Computed values

crystal & space group & case & theory & result \\
\hline
LaTiSbO6 & P312, #149 & (2-1-12) slab, top layer O, then 2 O & r²SCAN & occupied surface-state level above the bulk VBM 0.71 eV; mean in-plane tensile surface stress 1.2 N/m \\
La2Si3O9 & C2/m & (100) surface, ending in O over LaO & r²SCAN & occupied surface-state level above the bulk VBM 0.31 eV; offset of the empty surface band minimum below the bulk CBM 0.40 eV; mean in-plane tensile surface stress 1.5 N/m \\
reidite (ZrSiO4) & I41/a & (101) surface, ending in ZrO over O & r²SCAN & occupied surface-state level above the bulk VBM 0.41 eV; offset of the empty surface band minimum below the bulk CBM 0.24 eV; mean in-plane tensile surface stress 1.1 N/m \\
Gd2S3-type Y2O3 & Pnma & (100) surface, ending in O over 2 O & r²SCAN & occupied surface-state level above the bulk VBM 0.12 eV; mean in-plane tensile surface stress 1.6 N/m \\
ordered GeSe0.875S0.125 & P-1, #2 & (1-12) slab, top layer 4 Se, then Se3S & r2SCAN+rVV10 & occupied surface-state level above the bulk VBM 0.11 eV; mean in-plane tensile surface stress 0.2 N/m \\
Ca3Fe4V6O24 & P-1, #2 & (010) slab, top layer O, then FeO2 & r2SCAN+U & occupied surface-state level above the bulk VBM 0.27 eV; offset of the empty surface band minimum below the bulk CBM 0.17 eV; mean in-plane tensile surface stress 2.1 N/m \\
Mg2RuH6 & Fm-3m, #225 & (110) slab, top layer a half layer of H, then Mg2RuH2 & r²SCAN & occupied surface-state level above the bulk VBM 0.52 eV; mean in-plane tensile surface stress 0.0 N/m \\
ZnRhF5 & C2/c & (001) surface, ending in half a plane of Rh over F & r²SCAN & occupied surface-state level above the bulk VBM 0.13 eV; mean in-plane tensile surface stress 0.2 N/m \\
KAuO2 & Pmmm, #47 & (011) slab, top layer O, then KAu & r²SCAN & occupied surface-state level above the bulk VBM 0.17 eV; mean in-plane tensile surface stress 0.0 N/m \\
wurtzite-derived CdGeN2 & - & (110) slab, top layer CdN, then Cd & r²SCAN & occupied surface-state level above the bulk VBM 0.69 eV; mean in-plane tensile surface stress 0.8 N/m \\
NiAs-type BaO & P63/mmc, #194 & (11-24) slab, top layer BaO, then BaO & r²SCAN & occupied surface-state level above the bulk VBM 0.10 eV; mean in-plane tensile surface stress 0.6 N/m \\
SrS3 & P-421m, #113 & (001) slab, top layer 2 S, then S & r²SCAN & occupied surface-state level above the bulk VBM 0.49 eV; mean in-plane tensile surface stress 0.6 N/m \\
SrSnTeO6 & P312, #149 & (0001) slab, top layer a half layer of Sr, then 3 O & r²SCAN & occupied surface-state level above the bulk VBM 0.24 eV; mean in-plane tensile surface stress -1.1 N/m \\
Sr6BiAl(BO3)6 & R-3, #148 & (10-11) slab, top layer a half layer of AlO2, then O & r²SCAN & occupied surface-state level above the bulk VBM 1.16 eV; offset of the empty surface band minimum below the bulk CBM 1.00 eV; mean in-plane tensile surface stress -0.1 N/m \\
BaSr5O6 & C2/m & (131) surface, ending in BaSr5O6 over BaSr5O6 & r²SCAN & occupied surface-state level above the bulk VBM 0.20 eV; offset of the empty surface band minimum below the bulk CBM 0.37 eV; mean in-plane tensile surface stress 1.7 N/m \\
BaMg2Si2O7 & C2/c, #15 & (001) slab, top layer MgO, then O & r²SCAN & occupied surface-state level above the bulk VBM 0.48 eV; offset of the empty surface band minimum below the bulk CBM 0.71 eV; mean in-plane tensile surface stress 0.6 N/m \\
SrVHTeO6 & P21/c, #14 & (100) slab, top layer SrHO, then O & r²SCAN & occupied surface-state level above the bulk VBM 0.35 eV; mean in-plane tensile surface stress 1.1 N/m \\
BaCaMnTe3 & Cmcm & (001) surface, ending in half a plane of Ca over Te & r2SCAN+rVV10 & occupied surface-state level above the bulk VBM 0.23 eV; mean in-plane tensile surface stress 0.0 N/m \\
K2In2B2P4O16(OH)2 & P-1 & (001) surface, ending in O over K & r²SCAN & occupied surface-state level above the bulk VBM 0.89 eV; offset of the empty surface band minimum below the bulk CBM 0.13 eV; mean in-plane tensile surface stress 1.5 N/m \\
Sr(SCN)2 & C2/c & (111) surface, ending in S over C & r²SCAN & occupied surface-state level above the bulk VBM 0.16 eV; mean in-plane tensile surface stress 0.3 N/m \\
Ni3Sb4O6F6 & I-43m & (110) surface, ending in half a plane of Ni2F2 over Sb & r2SCAN+U & occupied surface-state level above the bulk VBM 0.13 eV; offset of the empty surface band minimum below the bulk CBM 0.43 eV; mean in-plane tensile surface stress 0.4 N/m \\
Al4GeO8 & C2/m & (71-1) surface, ending in Al4GeO8 over Al4GeO8 & r²SCAN & occupied surface-state level above the bulk VBM 1.21 eV; offset of the empty surface band minimum below the bulk CBM 0.14 eV; mean in-plane tensile surface stress -1.2 N/m \\
Cs3NpO4(OH)2·3H2O & C2/c, #15 & (11-1) slab, top layer H, then 2 Cs, CsO2, O, OH, 2 H, O3H, H, H and O2H & r²SCAN & occupied surface-state level above the bulk VBM 0.10 eV; mean in-plane tensile surface stress 0.3 N/m \\
LuAsO4 & I41/amd & (101) surface, ending in Lu over 2 O & r²SCAN & occupied surface-state level above the bulk VBM 0.45 eV; mean in-plane tensile surface stress 0.3 N/m \\
spinel MnFe2O4 & Fd-3m & (110) surface, ending in half a plane of Fe over O & r2SCAN+U & occupied surface-state level above the bulk VBM 0.34 eV; mean in-plane tensile surface stress 0.6 N/m \\
CaCN2 & R-3m, #166 & (11-20) slab, top layer CaCN2, then CaCN2 & r²SCAN & occupied surface-state level above the bulk VBM 0.21 eV; offset of the empty surface band minimum below the bulk CBM 0.36 eV; mean in-plane tensile surface stress -0.3 N/m \\
Ba2CuWO6 & I4/mmm, #139 & (112) slab, top layer a half layer of O, then O and Ba2CuWO2 & r²SCAN & occupied surface-state level above the bulk VBM 0.43 eV; offset of the empty surface band minimum below the bulk CBM 0.46 eV; mean in-plane tensile surface stress 0.6 N/m \\
NiPdO3 & R-3 & (01-12) surface, ending in 2 O over Ni & r2SCAN+U & occupied surface-state level above the bulk VBM 0.43 eV; offset of the empty surface band minimum below the bulk CBM 0.73 eV; mean in-plane tensile surface stress 0.7 N/m \\
Ba3Sc2WO9 & P-3m1, #164 & (10-11) slab, top layer a half layer of BaO, then ScO2 & r²SCAN & occupied surface-state level above the bulk VBM 0.35 eV; mean in-plane tensile surface stress 0.2 N/m \\
C4H4N4O2Zn & P21/c, #14 & (10-2) slab, top layer H, then O & r2SCAN+rVV10 & occupied surface-state level above the bulk VBM 0.75 eV; mean in-plane tensile surface stress -0.3 N/m \\
SrV2O6 & Pnma, #62 & (001) slab, top layer O, then O and VO & r²SCAN & occupied surface-state level above the bulk VBM 0.44 eV; mean in-plane tensile surface stress 2.4 N/m \\
Ba5SiO4Br6 & C2/c, #15 & (001) slab, top layer a half layer of Br, then Ba & r2SCAN+rVV10 & occupied surface-state level above the bulk VBM 0.10 eV; offset of the empty surface band minimum below the bulk CBM 0.96 eV; mean in-plane tensile surface stress 0.1 N/m \\